* tetragonal CaY2Cu2Au (No. 107), lattice fixed to that of CaY2Pt2Au: r2SCAN average nearest-neighbor distance 2.985 Å, average distance from the Cu site to the atoms in its nearest-neighbour shell 3.229 Å
* hexagonal Sc3Pd2Ga3Si (No. 189), lattice fixed to that of Sc3Pd2Al3Si: PBEsol average nearest-neighbor distance 2.665 Å, mean distance d_avg of the 4 nearest atoms from the Ga site 2.613 Å
* monoclinic strontium yttrium niobate (No. 12), lattice fixed to that of Sr2ScNbO6: HSE06 average nearest-neighbor distance 2.066 Å, mean distance d_avg of the 6 nearest atoms from the Y site 2.174 Å
* trigonal MoVN (No. 156), lattice fixed to that of TiVN: r2SCAN average nearest-neighbor distance 2.027 Å, mean distance d_avg of the 3 nearest atoms from the Mo site 2.125 Å
* tetragonal Ti3B2 (No. 127), lattice fixed to that of V3B2: r2SCAN average nearest-neighbor distance 2.049 Å, average distance from the Ti site to the atoms in its nearest-neighbour shell 2.381 Å
* MoPt2 (I4/mmm), on the lattice of TaPt2: r2SCAN average nearest-neighbor distance 2.771 Å, mean distance d_avg of the 10 nearest atoms from the Mo site 2.782 Å
* MnAlSi (I4/mmm), on the lattice of MnGaSi: r2SCAN average nearest-neighbor distance 2.411 Å, mean distance d_avg of the 10 nearest atoms from the Al site 2.723 Å
* orthorhombic Zr2CoIr3In2 (No. 21), +3% biaxial (010) strain at constant perpendicular cell length: r2SCAN average nearest-neighbor distance 2.841 Å, shortest center-to-vertex distance in the Ir coordination polyhedron 2.831 Å, maximum first-shell Ir–neighbour separation r_max 3.144 Å